Simulation summary

Hf4PdCu in P4/mmm was studied in GGA-PBEsol (remark: without LO-TO splitting), where its top optical phonon equals 170 cm⁻¹.
Within MS-B86bl, CrFeB2 in Amm2 is found to have a net moment of 0.67 μB per atom.
Ba2Ni3S5 in Cmmm was studied in HSE, where its calculated band gap equals 0.00 eV.
Within GGA-PBEsol, CuAu-ordered GaAlN2 is found to have a hole mass (harmonic mean over directions) of 0.521 m_e.
AlInTe2 in Cm was studied in HSEsol, where its calculated band gap equals 0.00 eV.
Within r2SCAN+D3(BJ), In2GaAl2As5 in I-4m2 is found to have a volume of 24.6 Å³ per atom.
Within PET-MAD-S 1.6 (machine-learned potential), CsRbNa2S2 in P4mm is found to have an elastic constant C44 of 10.63 GPa, a Poisson's ratio (Hill average) of 0.276, a longitudinal speed of sound in a polycrystal of 3.547 km/s, a transverse speed of sound in a polycrystal of 1.974 km/s and an elastic Debye temperature of 213.4 K.
Ca2NI in P63/mmc (+3% biaxial strain in the (10-10) plane, other dimensions held) was studied in CHGNet 0.3.0 (machine-learned potential), where its energy relative to the unstrained cell equals 12.91 meV/atom and its mean in-plane stress, positive in tension equals 2.611 GPa.
TiTa2Ru in F-43m (at 9 GPa) was studied in GGA-PBEsol, where its density of states within about 0.2 eV of the Fermi level equals 0.960 states/eV per atom and its mean Fermi velocity equals 4.696 10⁵ m/s.
Within r2SCAN+SOC, Zr2CoSi2 in C2/m is found to have a density of states within about 0.2 eV of the Fermi level of 0.668 states/eV per atom.
Be3HgTe4 in P-43m was studied in DFT-LDA (remark: doubtful), where its mean electronic relative permittivity equals 9.255 and its long-wavelength refractive index (mean over directions) equals 3.042.
Within TPSS, Hf2TaN2 in R3m is found to have a density of states within about 0.2 eV of the Fermi level of 0.430 states/eV per atom.